DFT results

At the MACE-MPA-0+D3(BJ) (machine-learned potential) level, a sheet of SnS2 shows an average in-plane Young's modulus Y_2D of 67.75 N/m.

At the PET-OMat-S (machine-learned potential) level, a sheet of SnSSe shows an average in-plane Young's modulus Y_2D of 55.94 N/m.

At the r2SCAN+D4 level, a sheet of LuInAsCl shows an average in-plane Young's modulus Y_2D of 58.56 N/m.

According to PET-OMAD-S (machine-learned potential), a sheet of SnSe2 has an average in-plane Young's modulus Y_2D of 52.39 N/m.